{"formula": "amorphous HfO2 with 6.7 F per nm²", "case": "reaction Hf(OCH3)* + F* + Si(CH3)3(OCH3)(g) → Hf(OCH3)2* + SiF(CH3)3(g) at a top Hf atom (originally bonded to 5 F and 1 O), 1.19 nm² cell", "xc": "rev-vdW-DF2//r²SCAN+rVV10", "remark": "not checked against measurements; one patch of a glass that a learned potential made; the surface is metastable, as it has a lower form", "ΔE of ligand uptake [eV]": -0.46}
{"formula": "H-occupied O vacancy in amorphous Ga-Zn oxide with Ga:Zn = 1:5", "case": "charge state -1, H bonded to two Zn atoms (1.74 and 1.76 Å), closest O 2.64 Å away from H", "xc": "DFT-r2SCAN", "remark": "a learned potential made the glass; this method's wavenumbers just missed their lab check", "highest hydrogen mode frequency, harmonic [1/cm]": 1378, "Bader net charge on hydrogen [e]": -0.45}
{"formula": "amorphous InGaZnO_x (In/Ga/Zn molar ratio 5/1/3)", "case": "In atom (bonded to 6 O; 3.83 Å from the defect) at an O vacancy (charge +2; the missing O was bonded to 3 In; nearest metals In at 2.1 Å, In at 2.4 Å, In at 2.5 Å, Ga at 3.1 Å and Zn at 3.5 Å)", "xc": "HSE06 on r²SCAN geometries", "remark": "such values missed their lab check, which had only other elements; a learned potential made the glass", "¹¹⁵In quadrupolar coupling constant C_Q [MHz]": -286}
{"formula": "bare Al(111)", "case": "surface Al atom (bonded to 6 Al, and to N of the adsorbate; 0.3 Å above the adsorbate-free surface's top heavy atom) beside the adsorbed product of the step SiMe3* → SiMe2* + Me* (earlier: SiMe3(NMe2) dissociates at its bond to NMe2), coverage 0.91 per nm²", "xc": "r²SCAN+rVV10", "remark": "the product may have lower forms", "shortest Al–Al bond [Å]": 2.83, "longest Al-Al bond distance [Å]": 3.02, "aluminum–nitrogen bond distance to the adsorbate [Å]": 2.00}
{"formula": "the Σ5 (210)[001] symmetric tilt grain boundary in fluorite CoSi2", "xc": "RPBE", "remark": "not checked against measurements; may include another fault beside the boundary; a lower structure may exist", "ideal work of separation [J m-2]": 2.59}
{"formula": "AlN:P (wurtzite, 2.08% of anion sites substituted)", "case": "Al₄₈PN₄₇ supercell, cell shape and volume relaxed to zero stress", "xc": "DFT-r2SCAN", "remark": "not checked against measurements", "a-axis length [Å]": 3.123, "c-axis length [Å]": 5.006}
{"formula": "pristine NiSi(010) in the Pnma setting, where b is the smallest lattice parameter", "case": "reaction HfCl4 → HfCl3* + Cl* at a full inhibitor layer of (dimethylamino)trimethylsilane (bound by SiMe3(NMe2) → SiC5H14N* + ½ H2; 0.9 per nm²), 1.13 nm² supercell", "xc": "r²SCAN+rVV10", "remark": "the slab has a lower form", "reacting Hf–Cl bond distance at the saddle point [Å]": 2.79, "reacting Hf–Si bond distance at the saddle point [Å]": 2.67, "reacting Cl–Si bond distance at the saddle point [Å]": 2.51}
{"formula": "interstitial hydrogen in amorphous indium gallium oxide (In:Ga = 1:5)", "case": "In-bound H in charge state -1, bond length 1.72 Å, min. H···O separation 2.34 Å", "xc": "DFT-r2SCAN", "remark": "a learned potential made the glass; this method's wavenumbers just missed their lab check", "highest hydrogen mode frequency, harmonic [1/cm]": 1794, "Bader net charge on hydrogen [e]": -0.35}
{"formula": "amorphous In-Ga-Zn oxide (In:Ga:Zn = 1:2:1)", "case": "O atom (bonded to 1 In, 2 Ga and 1 Zn; 3.96 Å from the defect) at an O vacancy holding one H (charge +1; as H on metal; the missing O was bonded to 1 In and 2 Ga; nearest metals Ga at 1.9 Å, In at 2.0 Å, Ga at 2.9 Å, In at 3.1 Å and Zn at 3.3 Å)", "xc": "HSE06 on r²SCAN geometries", "remark": "such values missed their lab check; a learned potential made the glass; includes a lasting rearrangement of the glass", "electric quadrupole coupling constant C_Q of the O-17 nucleus [MHz]": 4.54}
{"formula": "the reaction TiF4* → TiF3* + F* on Al-terminated Al3Ti(110)", "xc": "rev-vdW-DF2", "remark": "this method missed its lab check", "activation energy (Ea) relative to the adsorbed reactant state [eV]": 1.02, "ETS − E(gas-phase reactant) [eV]": -1.32}
{"formula": "elementary step cyclo[C(CHCH₃)CHCHCHCHCH]* + O* -> cyclo[C(CHCH₂)CHCHCHCHCH]* + OH* on the Mo(110) surface", "xc": "harmonic transition-state theory on r²SCAN+rVV10//rev-vdW-DF2", "remark": "the same calculation in rev-vdW-DF2 missed its lab check on barriers", "log10(kf/s⁻¹) at 200 °C, per site at unit coverages": 1.7, "log10(kf/s⁻¹) at 300 °C, per site at unit coverages": 3.7, "log10(kf/s⁻¹) at 400 °C, per site at unit coverages": 5.1, "log10 of the reverse rate constant in s⁻¹ at 300 °C, per site at unit coverages": 7.5}
{"formula": "gaseous InCl2(OPh)", "case": "name: dichloro(phenoxo)indium", "xc": "ωB97M-V without VV10//ωB97X-D3(BJ)", "remark": "not checked against measurements", "rotationally averaged electronic polarisability in the static limit [Å³]": 20.3}